A (11-20) slab of trigonal Na₂LiCoH₆ (space group P-3m1) (t_film = 10.0 Å) was studied in rev-vdW-DF2 (remark: doubtful: it includes the strain energy of another functional's geometry), where its E_surf equals 0.5 J/m^2.

A (001) slab of tetragonal CeRu₄Sn₆ (space group I-42m) (t_film = 4.9 Å) was studied in DFT (PBEsol), where its E_surf equals 1.6 J/m^2.

Within MACE-MPA-0 (machine-learned potential), the (001) surface of Sc2NO (space group C2/c) (8.9 Å film) is found to have an E_surf of 1.2 J/m^2.

Within hybrid DFT (HSE06), a (100) slab of tetragonal Ir₅Rh₄ (space group I4/mmm) (t_film = 8.1 Å) (remark: doubtful: it includes the strain energy of another functional's geometry) is found to have an E_surf of 2.8 J/m^2.

A (11-20) slab of hexagonal BaZnGa (space group P6₃/mmc) (t_film = 10.9 Å) was studied in rev-vdW-DF2 (remark: doubtful: it includes the strain energy of another functional's geometry), where its E_surf equals 0.8 J/m^2.

A (110) slab of tetragonal Zr₄CoAg (space group P4/mmm) (t_film = 9.0 Å) was studied in DFT (r2SCAN) (remark: doubtful: it includes the strain energy of another functional's geometry), where its E_surf equals 1.8 J/m^2.

Within DFT (r2SCAN), a (10-10) slab of hexagonal Cu₂Si (space group P-62m) (t_film = 21.9 Å) is found to have an E_surf of 1.2 J/m^2.

Within BLYP+D3(BJ), a (010) slab of monoclinic Ba₄SrAu (space group P2₁/m) (t_film = 12.5 Å) (remark: doubtful: it includes the strain energy of another functional's geometry) is found to have an E_surf of 0.7 J/m^2.

A (10-10) slab of hexagonal YbZnSn (space group P6₃mc) (t_film = 11.9 Å) was studied in r2SCAN+SOC (remark: doubtful: it includes the strain energy of another functional's geometry), where its E_surf equals 1.2 J/m^2.

Within DFT (PBEsol), a (110) slab of tetragonal MgYAu₂ (space group P4/mmm) (t_film = 4.8 Å) is found to have an E_surf of 0.9 J/m^2.

Within hybrid DFT (HSE06), a (100) slab of monoclinic Nb₈V₂Mo (space group C2/m) (t_film = 22.6 Å) (remark: doubtful: it includes the strain energy of another functional's geometry) is found to have an E_surf of 2.7 J/m^2.

A (100) slab of orthorhombic Ag₂SiS₃ (space group Cmc2₁) (t_film = 11.4 Å) was studied in DFT (r2SCAN), where its E_surf equals 0.2 J/m^2.

A (010) slab of monoclinic Ba₅Bi₂O₂ (space group C2/m) (t_film = 5.5 Å) was studied in hybrid DFT (HSE06), where its E_surf equals 0.4 J/m^2.

A (100) slab of tetragonal CaScPt₂Al (space group I-4m2) (t_film = 10.4 Å) was studied in DFT (r2SCAN), where its E_surf equals 1.2 J/m^2.

A (11-20) slab of rhombohedral Ni₂CuAl₂ (space group R3m) (t_film = 8.0 Å) was studied in DFT (PBEsol), where its E_surf equals 1.8 J/m^2.

A (110) slab of tetragonal Mg₃HfNi₄ (space group P4/mmm) (t_film = 10.9 Å) was studied in HISS (remark: doubtful: it includes the strain energy of another functional's geometry), where its E_surf equals 1.4 J/m^2.

A (001) slab of tetragonal Sc₂MoO₆ (space group P4₂/mnm) (t_film = 4.6 Å) was studied in r2SCAN+D3(BJ)-ATM, where its E_surf equals 1.8 J/m^2.

Within MS0, a (100) slab of orthorhombic ordered Mg₀.₄Cd₀.₄Hg₀.₂Te (space group Imm2) (t_film = 9.2 Å) (remark: doubtful: it includes the strain energy of another functional's geometry) is found to have an E_surf of 0.3 J/m^2.

The (110) surface of Ba5Zn4Ga (space group P4/mmm) (11.3 Å film) was studied in HISS (remark: doubtful: it includes the strain energy of another functional's geometry), where its E_surf equals 0.4 J/m^2.

A (010) slab of monoclinic Ag₂Al (space group P2₁/m) (t_film = 8.9 Å) was studied in DFT (r2SCAN), where its E_surf equals 1.1 J/m^2.

Within DFT (r2SCAN), a (001) slab of orthorhombic YIrSn (space group Pnma) (t_film = 8.0 Å) is found to have an E_surf of 1.4 J/m^2.

A (110) slab of cubic MgZrZn₂ (space group Fm-3m) (t_film = 20.7 Å) was studied in DFT (LDA) (remark: doubtful: it includes the strain energy of another functional's geometry), where its E_surf equals 1.4 J/m^2.

Within r2SCAN+SOC, a (100) slab of tetragonal Rh₂Pt (space group I4/mmm) (t_film = 4.1 Å) (remark: doubtful: it includes the strain energy of another functional's geometry) is found to have an E_surf of 2.4 J/m^2.

Within DFT (PBEsol), a (001) slab of monoclinic ScWN₃ (space group P2₁/m) (t_film = 7.5 Å) is found to have an E_surf of 1.0 J/m^2.